Computed values

When silicon-site palladium (Pd_Si) in low quartz (silicon(IV) oxide) (in its lowest form at each charge) is calculated with HSE06 (remark: the supercell may bias an open shell's anisotropy; not checked against measurements), the slope of the formation energy with tensile biaxial strain in the (001) plane (charge -1, Fermi level at the valence band top) is -74 meV/%, the slope of the formation energy with tensile strain under uniaxial stress along [100] (charge -1, Fermi level at the valence band top, minimum over orientations) is -48 meV/% and the slope of the formation energy with tensile strain under uniaxial stress along [100] (charge -1, Fermi level at the valence band top, maximum over orientations) is -11 meV/%. We ran HSE06 on hafnium-site boron (B_Hf) in monoclinic hafnium(IV) oxide in P2₁/c (in its lowest form at each charge) (remark: the supercell may bias an open shell's anisotropy; not checked against measurements) and found that its slope of the formation energy with tensile biaxial strain in the (001) plane (charge 0) is 7 meV/% and its slope of the formation energy with tensile strain under uniaxial stress along [100] (charge 0) is -22 meV/%. We ran r2SCAN on aluminum-site cobalt (Co_Al) in alpha-aluminum(III) oxide in R-3c (in its lowest form at each charge) (remark: the supercell may bias an open shell's anisotropy; not checked against measurements) and found that its slope of the formation energy with tensile biaxial strain in the (001) plane (charge +1, Fermi level at the valence band top) is 68 meV/% and its slope of the formation energy with tensile strain under uniaxial stress along [100] (charge +1, Fermi level at the valence band top) is 24 meV/%.